Calculated properties

bare Co(0001), ordered monolayer of the thiol C6H5F9S (R-SH → RS* + ½ H2, R = 1H,1H,2H,2H-perfluorohexyl), 2.72 molecules per nm², 1 per cell; r²SCAN+rVV10 on rev-vdW-DF2 geometries (remark: not checked against measurements; uncertain by about 0.2 μB); adsorption-induced change in the spin magnetic moment of the ferromagnetic slab: 0.2 μB per molecule
pristine Ni(111), ordered monolayer of the carboxylic acid C3H6O2 (R-COOH → RCOO* + ½ H2, R = ethyl), 3.85 molecules per square nanometre, with 1 in the computational cell; r²SCAN+rVV10 on rev-vdW-DF2 geometries (remark: not checked against measurements; uncertain by about 0.2 μB); adsorption-induced change in the spin magnetic moment of the ferromagnetic slab: 0.2 μB per molecule